First-principles data

With DFT-r2SCAN, we obtain for monoclinic Pd5Se in No. 12 a ΔHf of -0.10 eV/atom.

Calculations on triclinic WCuO4 with r2SCAN+U+rVV10 yield a ΔHf of -1.75 eV/atom. Experiment gives WCuO4 (P-1) a formation enthalpy of -1105 kJ/mol, or -1.9088 eV/atom (298 K).

With r2SCAN+D4, we obtain for rhombohedral BiSe2 in No. 166 a ΔHf of -0.18 eV/atom.

Calculations on Re2Si in I4/mmm with DFT-r2SCAN yield a ΔHf of -0.23 eV/atom.

Calculations on orthorhombic CdMgS2 in No. 26 with r2SCAN+rVV10 yield a ΔHf of -1.22 eV/atom.

With r2SCAN+rVV10, we obtain for tetragonal MnLaC in No. 129 a ΔHf of -0.19 eV/atom.

Calculations on orthorhombic SnRbBr3 in No. 62 with r2SCAN+rVV10 yield a ΔHf of -1.33 eV/atom.

With r2SCAN+rVV10, we obtain for rhombohedral GaBa in No. 166 a ΔHf of -0.48 eV/atom.

Calculations on ludwigite Ni5SnO10B2 with r2SCAN+U yield a ΔHf of -1.79 eV/atom.

Calculations on Cu16Ga15OsSe24S8 in P1 with DFT-r2SCAN yield a ΔHf of -0.55 eV/atom.

Calculations on SnTa3S6 in P63/mcm with DFT-r2SCAN yield a ΔHf of -1.14 eV/atom.

With DFT-r2SCAN, we obtain for Lu3Sc2Te7 in C2/m a ΔHf of -1.44 eV/atom.

Calculations on triclinic InZn3CuS5 in No. 1 with DFT-r2SCAN yield a ΔHf of -0.84 eV/atom.

With r2SCANh, we obtain for monoclinic Al8AgLi7Rb16H48 in No. 12 a ΔHf of -0.34 eV/atom.

With r2SCAN+rVV10, we obtain for monoclinic NdSBr in No. 14 a ΔHf of -2.33 eV/atom.

Calculations on BaCuS3 in P21/c with DFT-r2SCAN yield a ΔHf of -1.01 eV/atom.